DFT results

Ti(OMe)4 adsorbed on bare Mo(110), molecular adsorption, coverage 0.89 nm⁻² by vdW-DF2 => shortest bond length between an Ti atom of the adsorbate and an Mo atom of the surface 2.73 angstrom